Computed values

Formula  Space group  Case  Functional  Remark  Result
TiSiGe (010) surface  Fdd2  4.3 Å slab  DFT-LDA  -  density of states within about 0.2 eV of the Fermi level 0.815 states/eV per atom
SrRuGe3  I4mm  -  r²SCAN  -  density of states within about 0.2 eV of the Fermi level 0.537 states/eV per atom
Zr2TaRh  P4/mmm  -  WC  -  density of states within about 0.2 eV of the Fermi level 0.886 states/eV per atom; mean Fermi velocity 3.619 10⁵ m/s
Ir2NiGe4  -  (001) film, about 11 Å thick (on the ordered crystal's own axes), with Co for the outermost Ir  GGA-PBEsol  -  density of states within about 0.2 eV of the Fermi level 0.573 states/eV per atom
Ti2TaNbC3 (11-20) surface  R3m  4.6 Å slab  GGA-PBEsol  -  density of states within about 0.2 eV of the Fermi level 0.797 states/eV per atom
Si3CSn2  Cm  (010) surface, 5.8 Å film  r²SCAN+SOC  -  density of states within about 0.2 eV of the Fermi level 0.340 states/eV per atom
BaCu2Si  Pmmn  (100) surface, 12.5 Å film  HSE  doubtful  density of states within about 0.2 eV of the Fermi level 0.194 states/eV per atom
CaIrInGa2Al  Pmma  (001) surface, 21.3 Å film  r²SCAN+SOC  -  density of states within about 0.2 eV of the Fermi level 0.365 states/eV per atom
Pd3As2 (010) surface  Ibam  15.4 Å slab  GGA-PBEsol  -  density of states within about 0.2 eV of the Fermi level 0.382 states/eV per atom
TiW2Mn  -  film, in (110) orientation,, roughly 9 Å in thickness, outermost Ti sites occupied by Hf  DFT-LDA  -  density of states within about 0.2 eV of the Fermi level 1.071 states/eV per atom; spin polarisation near the Fermi level -0.31 %; largest spin moment on one atom 0.513 μB
CaCo2B2N  I4/mmm  (100) surface, 3.4 Å film  HSE  -  density of states within about 0.2 eV of the Fermi level 0.218 states/eV per atom; spin polarisation near the Fermi level -0.45 %; largest spin moment on one atom 1.829 μB
MnCo3Ga2  Cmmm  -  HSE  doubtful: the cells may be in different spin or electronic states, so their differences needn't come from the stated change  density of states within about 0.2 eV of the Fermi level 0.407 states/eV per atom; spin polarisation near the Fermi level -25.98 %
Y2IrNi (010) surface  Amm2  7.7 Å slab  r²SCAN  -  density of states within about 0.2 eV of the Fermi level 0.641 states/eV per atom
ScAgZn2  F-43m  -  HSE  -  density of states within about 0.2 eV of the Fermi level 0.321 states/eV per atom; mean Fermi velocity 7.213 10⁵ m/s
ordered Ta1.5Nb0.5CN (11-20) surface  P-6m2  7.4 Å slab  HSE03  -  density of states within about 0.2 eV of the Fermi level 0.485 states/eV per atom
Sc2InN (001) surface  Cmcm  6.7 Å slab  GGA-PBEsol  -  density of states within about 0.2 eV of the Fermi level 0.609 states/eV per atom
TiRuRhIn (110) surface  F-43m  8.8 Å slab  HISS  -  density of states within about 0.2 eV of the Fermi level 0.326 states/eV per atom
Ti4CuBi2 (101) surface  I4/mcm  6.5 Å slab  DFT-LDA  -  density of states within about 0.2 eV of the Fermi level 1.552 states/eV per atom
ordered Sr1.5Ca0.5Zn (110) surface  P4mm  10.9 Å slab  r²SCAN  -  density of states within about 0.2 eV of the Fermi level 0.981 states/eV per atom
RhPtGe2  Pmn2_1  -  optPBE-vdW  -  density of states within about 0.2 eV of the Fermi level 0.197 states/eV per atom
Fe3Al  P63/mmc  (10-11) surface, 9.0 Å film  DFT-LDA  -  density of states within about 0.2 eV of the Fermi level 0.876 states/eV per atom; spin polarisation near the Fermi level -49.31 %; largest spin moment on one atom 2.799 μB
InSn (001) surface  Pmmn  6.7 Å slab  HISS  -  density of states within about 0.2 eV of the Fermi level 0.310 states/eV per atom
HfCo6Zn5  Cmmm  (010) surface, 6.1 Å film  HSE  doubtful: the cells may be in different spin or electronic states, so their differences needn't come from the stated change  density of states within about 0.2 eV of the Fermi level 0.372 states/eV per atom
Sc3NiGa3Ge2 (10-10) surface  P-62m  17.2 Å slab  HSE  -  density of states within about 0.2 eV of the Fermi level 0.313 states/eV per atom